[DFT-r2SCAN] alpha-quartz SiO2 (space group P3221), S on O's site next to S on O's site, charge 0: mean Bader charge on 2 O atoms at 3.3 Å from the defect centre = -1.62 e, QTAIM charge of a single O atom 3.6 Å away from the defect centre = -1.61 e, QTAIM charge of a single O atom 3.7 Å away from the defect centre = -1.62 e, QTAIM charge of a single Si atom 3.7 Å away from the defect centre = 3.12 e, QTAIM charge of a single O atom 4.1 Å away from the defect centre = -1.61 e, QTAIM charge of a single O atom 4.2 Å away from the defect centre = -1.62 e